| Crystal | Space group | Functional | Result |
|---|---|---|---|
| Y2Mo3Si4 | P21/c | r²SCAN | mass per unit volume 6.36 g/cm³; signed distance to the hull of all other phases (positive above) 7 meV atom⁻¹; atomization energy per atom 5.55 eV/atom; N(EF) 0.32 per eV per atom |
| antiperovskite Y3TlC | Pm-3m | r²SCAN | E_form -0.64 eV/atom |
| FeGa2Se4 | P-42m | r²SCAN | V/N 24.2 Å³/atom |
| ZnCaF₄ | Cmc2₁, no. 36 | r²SCAN | G 24 GPa; elastic modulus 66 GPa |
| (111) BeOs₃Ti₄ surface | Im3̄m, no. 229 | r²SCAN | surface energy γ 3.13 J m-2 |
| (011) Sn₆CuLa₂ surface | Amm2, no. 38 | r²SCAN | surface energy γ 0.74 J m-2 |
| ScCoSi | Pnma | r²SCAN | largest atomic magnetic moment 0.59 μB; μ_0M_s 0.00 T; absolute spin polarisation at the Fermi level 0.00 %; magnetic energy difference ΔE = E_other − EFM (lowest-energy other order) -6 meV per magnetic atom |
| (100) AlFeMn₂ surface | Imm2, no. 44 | r²SCAN | work function 3.98 eV |
| MgGeP₂ | I4̄2d, no. 122 | r²SCAN | structural energy difference, α-NaFeO₂-type minus given structure 296 meV atom⁻¹ |
| (001) TiPrGe surface | P4/nmm, no. 129 | r²SCAN | work function 2.60 eV |
| pyrochlore V₂Y₂O₇ | - | r²SCAN | mass per unit volume 5.21 g/cm³; signed distance to the hull of all other phases (positive above) 49 meV atom⁻¹; atomization energy per atom 6.65 eV/atom; N(EF) 0.09 per eV per atom |
| InZnAsTe | R3m, no. 160 | GW (G₀W₀@HSE06) | calculated energy band gap 1.31 eV |